Crystal & Space group & Case & Theory & Crystal cohesive energy [eV atom⁻¹] \\
\hline
ThCr2Si2-type BaPd2As2 & - & - & r²SCAN+rVV10 & 4.29 \\
AuCl3 & P2_1/c, no. 14 & on the r2SCAN+rVV10 structure & RPA & 1.98 \\